DFT results

With DFT-LDA, we obtain for Sc4SeS3Te2 (space group Cm) (remark: doubtful: the gap is so narrow that the bands may be inverted) a conduction-band effective mass of 0.51 m0. With DFT (r2SCAN), we obtain for strontium trisulfide (space group P-42₁m, tetragonal) a conduction-band effective mass of 0.65 m0. With AM05, we obtain for PbGaF₅ (space group C2/c, monoclinic) a conduction-band effective mass of 0.56 m0. With DFT (r2SCAN), we obtain for NaLiNb₂Se₄ (space group P-3m1, trigonal) a conduction-band effective mass of 0.58 m0. Calculations on Al₅GaPAs₂Sb₃ (space group Cm, monoclinic) with DFT (PBEsol) yield a conduction-band effective mass of 0.10 m0. Calculations on Mg₂SeTe (space group R-3m, rhombohedral) with TASK yield a conduction-band effective mass of 0.30 m0. Calculations on K₂NaSbO₄ (space group I-4, tetragonal) with DFT (r2SCAN) yield a conduction-band effective mass of 0.50 m0. With r²SCAN+D3(BJ), we obtain for Sn₃Se₂S₄ (space group Cm, monoclinic) (remark: doubtful) a conduction-band effective mass of 0.55 m0. Calculations on SrCa₃Cd₄P₆ (space group Cm, monoclinic) with DFT (r2SCAN) yield a conduction-band effective mass of 0.28 m0. With LDA (VWN), we obtain for a nanosheet of zirconium diselenide (space group P6₃mc, hexagonal) (number of layers: 4) (remark: doubtful: the gap is so narrow that the bands may be inverted) a conduction-band effective mass of 0.36 m0. With AM05, we obtain for CsRb₂TaS₂Se₂ (space group Fmm2, orthorhombic) a conduction-band effective mass of 1.09 m0. With r²SCAN+D3(BJ), we obtain for Ca₂HFBrCl (space group I2₁2₁2₁, orthorhombic) a conduction-band effective mass of 0.66 m0. With HSE03, we obtain for Ca2TeCl2 (space group P-3m1) a conduction-band effective mass of 0.50 m0. With r²SCAN+D3(BJ)-ATM, we obtain for MgZnGaPN₄ (space group Pc, monoclinic) a conduction-band effective mass of 0.32 m0. Calculations on barium metatantalate (space group C2/m, monoclinic) with DFT (r2SCAN) yield a conduction-band effective mass of 1.11 m0. With vdW-DF3-opt1, we obtain for Pb₄SSeTe₂ (space group Cm, monoclinic) (remark: doubtful) a conduction-band effective mass of 0.12 m0. With r²SCAN+D3(BJ), we obtain for Al₃InSe₄ (space group Cm, monoclinic) (remark: doubtful) a conduction-band effective mass of 0.49 m0. With DFT (PBEsol), we obtain for In₃BNP₃ (space group Cm, monoclinic) (remark: doubtful: the gap is so narrow that the bands may be inverted) a conduction-band effective mass of 0.15 m0. With DFT (PBEsol), we obtain for SrCaZrPbO6 (space group R3) a conduction-band effective mass of 0.60 m0. Calculations on AgCuAl₂Te₄ (space group I-42m, tetragonal) with DFT (PBEsol) yield a conduction-band effective mass of 0.09 m0. With DFT (r2SCAN), we obtain for Mg₂ZnCdTeSe₃ (space group Cm, monoclinic) a conduction-band effective mass of 0.15 m0. With DFT (PBEsol), we obtain for K₄BiSb₃S₄Se₄ (space group Cm, monoclinic) a conduction-band effective mass of 0.20 m0. Calculations on KRb₃Cl₈F₄ (space group I4/mmm, tetragonal) with DFT (PBEsol) yield a conduction-band effective mass of 0.47 m0. With r²SCAN+SOC, we obtain for YAgS2 (space group P-421m) a conduction-band effective mass of 0.48 m0. With HISS, we obtain for cesium hexafluoroiodate(V) (space group R-3, rhombohedral) a conduction-band effective mass of 2.26 m0. With hybrid DFT (HSE06), we obtain for KLi₂AgI₄ (space group Aem2, orthorhombic) a conduction-band effective mass of 0.37 m0. With optB86b-vdW, we obtain for Sr2SnI6 (space group C2/m) a conduction-band effective mass of 0.68 m0. Calculations on NbVO₅ (space group P2₁/m, monoclinic) with DFT (PBEsol) yield a conduction-band effective mass of 1.71 m0. Calculations on Cu₂C₂N₂SeS (space group Cm, monoclinic) with DFT (r2SCAN) (remark: doubtful) yield a conduction-band effective mass of 1.09 m0. With DFT (PBEsol), we obtain for MgZn5STe2Se3 (space group Pm) a conduction-band effective mass of 0.12 m0. With mBEEF, we obtain for KIrS₂ (space group R-3m, rhombohedral) a conduction-band effective mass of 0.46 m0. Calculations on Sb₄S₂SeTe₃ (space group Cm, monoclinic) with GAM yield a conduction-band effective mass of 0.48 m0.